Formula & Symmetry & System & Theory & Surface energy [J m⁻²] \\
\hline
CuS4Ti2 & R-3m & (0001) surface plane, terminated by half a layer of Ti, with Cu and 4 S beneath & r2SCAN meta-GGA & 0.9 \\
SnGe7 & P-43m & (100) surface, ending in half a plane of SnGe over 2 Ge & r2SCAN meta-GGA & 1.0 \\
BiLaO4 & C2/c & (11-1) surface plane, O-terminated, with Bi beneath & r2SCAN meta-GGA & 1.1 \\
AgBa2MoO6 & C2/m & (001) surface plane, terminated by half a layer of Ag, with O beneath & r2SCAN meta-GGA & 0.7 \\
As2C3Zr5 & R-3m & (01-12) surface plane, As-terminated, with Zr, Zr, C and ZrC beneath & r2SCAN meta-GGA & 1.5 \\
ordered CaSe0.5S0.5 & R-3m & (10-17) surface plane, terminated by half a layer of S, with Ca beneath & r2SCAN meta-GGA & 0.8 \\
Mg2Sb2Yb & P-3m1 & (0001) surface plane, Mg-terminated, with Sb beneath & r2SCAN+rVV10 & 0.7 \\
C5Ca4Ni3 & C2/m & (001) surface plane, Ca-terminated, with C beneath & r2SCAN meta-GGA & 0.9 \\
Sb3Y5 & P6_3/mcm & (10-11) surface plane, terminated by half a layer of Y, with Sb beneath & r2SCAN+rVV10 & 1.2 \\
Ba3Y2O6 & I4/mmm & (103) surface, ending in Ba over 2 O & r2SCAN meta-GGA & 0.8 \\
La2S5Sn & Pbam & (010) surface plane, S-terminated, with La beneath & r2SCAN meta-GGA & 0.8 \\
Fe2Ge2Y & I4/mmm & (103) surface plane, Fe-terminated, with Ge beneath & r2SCAN meta-GGA & 1.2 \\
wurtzite-derived magnesium germanium nitride & - & (110) surface plane, MgN-terminated, with Mg beneath & r2SCAN meta-GGA & 2.4 \\
YbVO4 & I41/amd & (100) surface, ending in O over YbVO2 & r2SCAN meta-GGA & 0.7 \\
Tl3NbSe4 & I-43m & (100) surface, ending in 2 Se over Tl3Nb & r2SCAN+rVV10 & 0.3 \\
ordered Mg0.5Cd0.5Te & Pmc2_1 & (010) surface plane, MgTe-terminated, with CdTe beneath & r2SCAN+rVV10 & 0.4 \\
CdCe2Pd2 & P4/mbm & (201) surface plane, terminated by half a layer of Cd, with Ce beneath & r2SCAN meta-GGA & 1.1 \\
Ti6CO3N2 & C2/m & (100) surface, ending in Ti over TiON & r2SCAN meta-GGA & 1.5 \\
BaFe2O14P4 & P-1 & (001) surface plane, O-terminated, with PO beneath & r2SCAN+U & 0.6 \\
B2BeC2 & Pmmn & (011) surface plane, terminated by 2 C, with Be beneath & r2SCAN meta-GGA & 2.3 \\
GeSc4Se3 & I4/mmm & (101) surface plane, terminated by half a layer of ScSe, with ScSe and ScGe beneath & r2SCAN meta-GGA & 0.9 \\
ordered HgGe0.5Si0.5As2 & I-4 & (110) surface plane, terminated by half a layer of HgGe, with As beneath & r2SCAN+rVV10 & 0.8 \\
karrooite (MgTi2O5) & Cmcm & (001) surface, ending in half a plane of MgO over O & r2SCAN meta-GGA & 1.1 \\
NiO3PScSr2 & P4/nmm & (001) surface plane, O-terminated, with Sr beneath & r2SCAN meta-GGA & 0.9 \\